| formula | case | functional | remark | result |
|---|---|---|---|---|
| Si(100)-(2×1):H with one H per dimer atom | etch step (*Si)2(*SiH)Si• + SF4(g) → (*Si)2(*SiH)SiF + SF3(g) (the dangling bond taking F from SF4), 1.18 nm² cell | r2SCAN+rVV10 | a structure isn't fully relaxed | Δμ per cell along the outward normal (final minus initial surface, any gaseous product removed) -0.12 e Å |
| bare Cu2O(111) | etch step *Cu + *OH + HBr(g) → *Cu-Br + H2O(g) (HBr turning OH into H2O; once the site has reacted with 1 HBr), 1.24 nm² cell | r2SCAN+rVV10 | the saddle covers only a later part of the step; the surface is metastable, as it has a lower form | change in outward dipole moment per cell from the initial surface to the transition state 0.23 e Å |
| β-phase Si₃N₄(0001) at coverages of 6.0 NH₂ nm⁻² and 6.0 NH nm⁻² | reaction Ga-N-H* + TaCl5 → Ga-N-TaCl4* + HCl (next cycle's ligand exchange; following N-H* + GaMe3 → N-GaMe2* + CH4 and then N-GaMe2* + NH3 → N-GaMe(NH2)* + CH4 and then N-GaMe(NH2)* + NH3 → N-Ga(NH2)2* + CH4; the grafted Ga is bonded to one N and one NH2 of the surface), 1.50 nm² cell | r2SCAN+rVV10 | - | reaction-induced change in the cell's outward surface dipole, with any gaseous byproduct removed, relative to the surface before the step -1.44 e Å |
| GaN(101̄0) with all outermost Ga and N atoms singly capped by F and H respectively | etch step *Ga + *NH2 + HF(g) → *Ga-F + NH3(g) (HF turning NH2 into NH3; once the site has reacted with 1 HF), 0.99 nm² cell | r2SCAN+rVV10 | the saddle covers only a later part of the step | change in outward dipole moment per cell from the initial surface to the transition state 0.03 e Å |
| H-terminated 4H-SiC(0001) (one H per surface Si atom) | etch step (*C)3Si• + XeF2(g) → (*C)3SiF + XeF(g) (the dangling bond taking F from XeF2), 0.98 nm² cell | r2SCAN+rVV10 | on the hexagonally stacked one of this polytype's two terraces | Δμ per cell along the outward normal (final minus initial surface, any gaseous product removed) -0.10 e Å |
| F-terminated Si₀.₅Ge₀.₅(100)-(2×1) with one F per dimer atom | etch step (*Ge)(*Si)(*SiF)GeF + H(g) → (*Ge)(*SiF)GeHF + *Si• (H• breaking the Ge-Si back bond, from the Ge side), at a site with one Ge that starts bonded to F at 1.75, Si at 2.40, Si at 2.47 and Ge at 2.44 Å, whose 2.40 Å bond breaks, 1.22 nm² cell | r2SCAN+rVV10 | one random arrangement of the alloy | outward supercell dipole with surface-bound products minus that of the starting surface 0.18 e Å |
| bare AlN(112̄0) | neutral Mg atom on Al's site, 1.07 nm² cell | r2SCAN+rVV10 | a state is metallic, and so sensitive to the k-mesh | change in the cell's outward dipole (with Mg in the third atomic layer, from the slab with Mg in the fifth atomic layer) 0.10 e Å |
| Ge(100)-(2×1), with one H on each dimer atom | etch step (*Ge)2Ge(OH)2 + H2O(g) → (*Ge)Ge(OH)3 + *GeH (H2O breaking the Ge-Ge back bond; once the site has reacted with 1 H2O), 1.28 nm² cell | r2SCAN+rVV10 | - | change in outward dipole moment per cell from the initial surface to the transition state 0.06 e Å; Hirshfeld (stockholder) charge of the reacting oxygen atom in the activated complex -0.19 e; Hirshfeld (stockholder) charge of the reacting hydrogen atom in the activated complex 0.03 e; outward supercell dipole with surface-bound products minus that of the starting surface -0.10 e Å |